- Hg2NbSbO6 in C2: r2SCAN with independent particles and HSE06's gap constringence 15.5, variation of the optical absorption onset with polarisation 0.84 eV, independent-particle electronic dielectric constant 4.25, theoretical maximum solar cell efficiency for a film 500 nm thick 2.1 %, α at λ = 589 nm 0.00 per μm
- tetragonal Cd1 Nb2 O8 Tl4 in P-4, no. 81: r2SCAN with independent particles and HSE06's gap constringence 13.6, theoretical maximum solar cell efficiency for a film 500 nm thick 4.6 %
- CaLaZnNbN4 in I-4: r2SCAN with independent particles and HSE06's gap constringence 14.1, variation of the optical absorption onset with polarisation 0.05 eV, independent-particle electronic dielectric constant 6.64, theoretical maximum solar cell efficiency for a film 500 nm thick 1.3 %, α at λ = 589 nm 0.00 per μm
- rock-salt magnesium selenide in Fm-3m, no. 225: r2SCAN with independent particles and HSE06's gap constringence 16.4, variation of the optical absorption onset with polarisation 0.00 eV, independent-particle electronic dielectric constant 5.90, theoretical maximum solar cell efficiency for a film 500 nm thick 0.7 %, α at λ = 589 nm 0.00 per μm; vs measured: electronic permittivity = 5.95 (rock-salt)
- tetragonal Li1 Lu1 Mg18 S4 Se16 in P4/m, no. 83: r2SCAN with independent particles and G0W0's gap constringence 24.8, variation of the optical absorption onset with polarisation 0.03 eV, independent-particle electronic dielectric constant 5.20, theoretical maximum solar cell efficiency for a film 500 nm thick 0.0 %, α at λ = 589 nm 0.00 per μm
- triclinic La1 Nb1 O16 Sn3 W3 in P1, no. 1: r2SCAN with independent particles and HSE06's gap constringence 19.2, variation of the optical absorption onset with polarisation 0.13 eV, independent-particle electronic dielectric constant 4.66, theoretical maximum solar cell efficiency for a film 500 nm thick 0.5 %, α at λ = 589 nm 0.00 per μm
- cubic francium hydride in Fm-3m, no. 225: r2SCAN with independent particles and HSE06's gap constringence 9.0, variation of the optical absorption onset with polarisation 0.00 eV, independent-particle electronic dielectric constant 3.14, theoretical maximum solar cell efficiency for a film 500 nm thick 6.8 %, α at λ = 589 nm 0.00 per μm